Calculated properties

bare TiN (100) substrate, Co atom (in C11H10Co2O5; bonded to 5 C and Co, and to Ti of the surface) of the adsorbed product of the step CCTBA → CO* + C11H10Co2O5* (CCTBA dissociates at its Co-C bond), surface coverage 0.86 nm⁻²
functional: r²SCAN ΔSCF on r²SCAN+rVV10 geometries
remark: its lab check passed, but had no case like this; its calibration, in a metal, may not carry over; the product may have lower forms; less sure for a transition metal in a compound
EB(Co 2p3/2) (EF = 0, calibrated to one experimental line): 780.10 eV

bare Co(0001), surface Co atom (bonded to 9 Co, and to 2 C of the adsorbate; 0.1 Å above the adsorbate-free surface's top heavy atom) beside intact adsorbed C2H4, coverage 1.19 per nm²
functional: PBEsol ΔSCF on r²SCAN+rVV10 geometries
remark: its calibration, in a metal, may not carry over; about the mean of a spin-split line
EB(Co 2p3/2) (EF = 0, calibrated to one experimental line): 778.36 eV